| formula | space group | case | measured | theory | remark | surface formation energy [J/m²] |
|---|---|---|---|---|---|---|
| CaYIr2Ga | Imm2 | (010) surface, 8.6 Å film | - | HSEsol | doubtful: it includes the strain energy of another functional's geometry | 1.6 |
| PbPo | Fm-3m | (001) surface, 16.4 Å film | - | hybrid DFT (HSE06) | - | 0.2 |
| ordered Mg$_{0.2}$Zn$_{0.8}$Se(100) surface | I$\bar{4}$ | 4.5 Å thick layer | - | DFT (PBEsol) | - | 0.6 |
| Y3PSb2 | I4/mmm | (100) surface, 8.4 Å film | - | DFT (r2SCAN) | - | 1.1 |
| ZnCu2GeS2Se2 (110) | Pmn21 | slab thickness = 10.0 Å | - | DFT (PBEsol) | - | 0.3 |
| CaY$_2$Ag$_6$(10$\bar{1}$0) surface | P6/mmm | 14.0 Å thick layer | - | DFT (LDA) | doubtful: it includes the strain energy of another functional's geometry | 1.4 |
| Mg$_2$Ni$_3$In(11$\bar{2}$0) surface | P6$_3$/mmc | 7.6 Å thick layer | - | hybrid DFT (HSE06) | doubtful: it includes the strain energy of another functional's geometry | 1.3 |
| hcp tin(11$\bar{2}$0) surface | P6$_3$/mmc | 10.1 Å thick layer | Sn (I41/amd): mean surface energy = 0.685 J/m² (at the melting point) | hybrid DFT (HSE06) | doubtful: it includes the strain energy of another functional's geometry | 0.4 |
| Y$_5$Cu$_4$Ga(110) surface | P4/mmm | 7.3 Å thick layer | - | hybrid DFT (HSE06) | doubtful: it includes the strain energy of another functional's geometry | 1.2 |
| Fe$_5$Pt$_4$Ni(110) surface | Pmmm | 4.3 Å thick layer | - | DFT (PBEsol) | - | 2.1 |
| HfAuCuIn(110) surface | F$\bar{4}$3m | 6.9 Å thick layer | - | PET-OMAD-S (machine-learned potential) | - | 1.2 |
| Co2AgSn4 | R-3m | (10-11) surface, 3.6 Å film | - | PET-OMat-S (machine-learned potential) | - | 0.7 |
| TiGa(001) surface | I4$_1$/amd | 19.2 Å thick layer | - | DFT (r2SCAN) | - | 1.5 |
| L12 Pd$_3$Ag(111) surface | - | 4.5 Å thick layer | - | DFT (r2SCAN) | - | 1.4 |
| cesium dibromoiodide (CsIBr$_2$) | R$\bar{3}$m | (10$\bar{1}$0) facet, 11.1 Å thick layer | - | SevenNet-l3i5 (machine-learned potential) | - | 0.0 |
| SnTe$_5$(100) surface | P2/m | 16.4 Å thick layer | - | optPBE-vdW | doubtful: it includes the strain energy of another functional's geometry | 0.4 |
| V6Mo | R-3 | (11-20) surface, 5.6 Å film | - | vdW-DF-cx | doubtful: it includes the strain energy of another functional's geometry | 3.3 |
| MnCoSn4 | I422 | (100) surface, 12.9 Å film | - | DFT (r2SCAN) | doubtful | 0.7 |
| FeRh$_4$Si$_2$(10$\bar{1}$1) surface | R$\bar{3}$m | 6.9 Å thick layer | - | hybrid DFT (HSE06) | doubtful: it includes the strain energy of another functional's geometry | 2.1 |
| Nb$_3$V$_4$Sn$_2$(11$\bar{2}$0) surface | P$\bar{3}$m1 | 6.7 Å thick layer | - | r2SCAN+SOC | doubtful: it includes the strain energy of another functional's geometry | 2.1 |
| SrRhZn(010) surface | Pnma | 9.0 Å thick layer | - | DFT (r2SCAN) | - | 0.8 |
| Hf$_2$WTiO$_8$(100) surface | Imm2 | 10.0 Å thick layer | - | DFT (LDA) | doubtful: it includes the strain energy of another functional's geometry | 1.5 |
| KRuO$_3$(010) surface | P2$_1$/c | 8.2 Å thick layer | - | r2SCAN+D3(BJ)-ATM | doubtful: it includes the strain energy of another functional's geometry | 0.6 |
| TiNi$_2$Cu(110) surface | P4/mmm | 6.4 Å thick layer | - | DFT (r2SCAN) | - | 1.9 |